* bare TiN(100) versus amorphous Si3N4 with 4.3 NH2 and 4.3 NH per nm², initial uptake of tricarbonyl(trimethylenemethane)ruthenium after the inhibitor bis(dimethylamino)dimethylsilane (100 Pa; a full layer wherever it stays), precursor at 10 Pa: transition-state theory on rev-vdW-DF2//r²SCAN+rVV10 (no better than guessing on published processes) (remark: this method missed its lab check on sticking probabilities; first steps on ideal surfaces, not a film's selectivity; one patch of a glass that a learned potential made; the limits are for a further step that takes 1 s or no time; the slab has a lower form; this approach missed its lab check on selectivity; uptake on TiN(100) may be too low) lower bound of log10 of the TiN(100)-to-Si₃N₄ uptake-rate ratio at 150 °C 3.8, lower bound of log10 of the TiN(100)-to-Si₃N₄ uptake-rate ratio at 250 °C 0.6, lower bound of log10 of the TiN(100)-to-Si₃N₄ uptake-rate ratio at 350 °C -1.6, upper-bound log10 uptake-rate ratio TiN(100)/Si₃N₄ at 150 °C 13.7, upper-bound log10 uptake-rate ratio TiN(100)/Si₃N₄ at 250 °C 12.0, upper-bound log10 uptake-rate ratio TiN(100)/Si₃N₄ at 350 °C 9.7